First-principles data

When Si2H6* → 2 SiH3* over I-covered, Si-terminated NbSi2(10-12) at an I density of 5.2 nm⁻² (1.53 nm² surface supercell) is calculated with rev-vdW-DF2 (remark: this method missed its lab check on clean surfaces' barriers; the layer rearranges into a higher form than its reference, and a lower one may exist; any barrier to entering the layer is left out; no saddle, and the path may rise further), the maximum energy along the proposed reaction path, relative to the gas-phase reactant is 1.11 eV.

When the reaction MoHCp(CO)3* → MoCp(CO)3* + H* on Mo(110) precovered with 9.1 NH per nm² (1.75 nm² surface supercell) is calculated with RPBE//rev-vdW-DF2 (remark: the layer has a lower arrangement that the search missed; no saddle was found on the path), the maximum energy along the proposed reaction path, relative to the gas-phase reactant is -0.71 eV and the shift in the gas-referenced energy maximum of the proposed path relative to the clean surface is 2.18 eV.